- BaF2(111), reaction BaH* + F* → Ba vacancy + BaHF(g) at a top Ba atom (originally bonded to 7 F), 1.48 nm² cell: rev-vdW-DF2//r2SCAN+rVV10 (remark: not checked against measurements) desorption energy of the etch product 5.41 eV
- InF3(01-12) surface, reaction In(tfac)2* + F* → In vacancy + InF(tfac)2(g) (tfac = trifluoroacetylacetonate) at a top In atom (originally bonded to 6 F), cell area 1.17 nm²: r2SCAN+rVV10 (remark: not checked against measurements; a state may be metastable) desorption energy of the etch product 4.06 eV
- five-coordinate site of ScF3(100), reaction Sc(CH3COO)3* → Sc vacancy + Sc(CH3COO)3(g) at a top Sc atom (originally bonded to 5 F), cell area 1.62 nm²: ωB97M-V//r2SCAN+rVV10 (remark: not checked against measurements; a state may be metastable; includes a rearrangement of the surface; the vacancy's form may be peculiar to r2SCAN+rVV10) desorption energy of the etch product 5.88 eV
- CoCl2(10-14) with one added CoCl2 unit, reaction Co(THF)2* + 2 Cl* → CoCl2(THF)2(g) at the added Co atom (originally bonded to 4 Cl), 1.49 nm² cell: HSE06-D3(BJ)//r2SCAN+rVV10 (remark: not checked against measurements) desorption energy of the etch product 1.58 eV